First-principles data

formula  space group  case  method  result
anatase-type ZrO2  I41/amd  (110) surface, 7.1 Å film  DFT (PBEsol)  ionisation energy 5.9 eV
InCuAgPd2  #160  Hg incorporated on the Ag sublattice, on 1 of 7 sublattice sites  DFT (PBEsol)  electronic density of states near the Fermi level (within about 0.4 eV) 0.508 states/eV per atom